{"formula": "amorphous In-Zn oxide (In:Zn = 1:2)", "case": "Zn atom (bonded to 4 O and 1 H; to 4 O without the defect; 1.84 Å from the defect) at interstitial H (charge -1; as H on metal; nearest metals Zn at 1.6 Å, Zn at 1.8 Å, Zn at 2.3 Å, Zn at 3.1 Å and In at 3.3 Å)", "xc": "r2SCAN meta-GGA", "remark": "such values missed their lab check; a learned potential made the glass; usually not the lowest form at this charge; includes a lasting rearrangement of the glass", "C_Q(⁶⁷Zn) [MHz]": 20.1, "quadrupolar asymmetry parameter ηQ": 0.71}
{"formula": "amorphous Ga-Zn oxide (Ga:Zn = 1:5)", "case": "Zn atom (bonded to 4 O; 3.82 Å from the defect) at an O vacancy (charge +2; the missing O was bonded to 4 Zn; nearest metals Zn at 2.3 Å, Zn at 2.7 Å, Zn at 2.8 Å, Zn at 3.4 Å and Zn at 3.7 Å)", "xc": "LAK on r2SCAN geometries", "remark": "such values missed their lab check; a learned potential made the glass", "C_Q(⁶⁷Zn) [MHz]": -26.3}